Simulation summary

Calculations on an O atom (bonded to 2 In and 1 Zn; 3.62 Å from the defect) at an O vacancy (charge 0; the missing O was bonded to 3 In and 1 Ga; nearest metals Ga at 1.8 Å, In at 2.0 Å, In at 2.3 Å, In at 2.6 Å and Ga at 3.6 Å) in amorphous InGaZnO₄ (a-InGaZnO₄) with HSE06 on r2SCAN geometries (remark: such values missed their lab check; a learned potential made the glass; it may ionize in a larger cell) yield a quadrupole coupling C_Q of ¹⁷O of 4.06 MHz.